Computed values

When triclinic SnInAg8Au2 (P-1, triclinic) is calculated with PBEsol, the DOS near EF (about ±0.4 eV) is 0.289 states/eV per atom and the mixing energy relative to AuAg4In and AuAg4Sn in the C2/m structure is 0.353 meV per atom.
We ran rVV10 on a Cl atom occupying a Te lattice site (Cl_Te) (site 3 of 4) in orthorhombic VMo2WTe8 (Pmm2, orthorhombic) (1 of 16 replaced) and found that its DOS near EF (about ±0.4 eV) is 0.367 states/eV per atom, its M_tot per cell is 0.000 μB and its largest on-site spin moment is 0.000 μB.
When a Si atom occupying an As lattice site (Si_As) in rhombohedral Cu4BaAs2 (R-3m, rhombohedral) (1 of 8 replaced) is calculated with rev-vdW-DF2, the DOS near EF (about ±0.4 eV) is 0.306 states/eV per atom.
When the neutral Hf self-interstitial (Hf_i) in triclinic Nb5HfC4 (P-1, triclinic) (30-atom simulation cell) is calculated with HSE06, the DOS near EF (about ±0.4 eV) is 0.305 states/eV per atom.